Computed values

trigonal Y₉In₃N₂ (yttrium indium nitride) (space group P3̄m1, No. 164), P_N, 1 in 4 | PBEsol | substitution energy 1.7 eV
LaIr4B4 (space group P42/n), (001) surface, 7.9 Å film | r2SCAN+SOC | density of states within about 0.2 eV of the Fermi level 0.365 states/eV per atom
trigonal Ba₃SrNb₂O₉ (barium strontium niobium oxide) (space group P3̄m1, No. 164), Y_Ba (12-fold site), 1 in 9 | SevenNet-0+D3(BJ) (machine-learned potential) | substitution energy 0.0 eV
2H-VS₂, freestanding sheet, 1 layer | rev-vdW-DF2 | work function 6.1 eV
Ta2Ir2Au (space group P4/mbm), neutral Ir-on-Ta antisite, 30-atom cell | HISS | density of states within about 0.4 eV of the Fermi level 0.375 states/eV per atom
tetragonal intermetallic CuAuSn (space group I4/mmm, No. 139) | HSE03 | density of states within about 0.2 eV of the Fermi level 0.261 states/eV per atom
trigonal intermetallic SrMgAg₂Zn₂(112̄0) (space group P3̄m1, No. 164), 9.0 Å film | PBEsol | work function 3.7 eV
orthorhombic intermetallic La₅AuSn₂(100) (space group Pbam, No. 55), 12.1 Å film | WC (remark: doubtful: it includes the strain energy of another functional's geometry) | surface energy 1.0 J/m2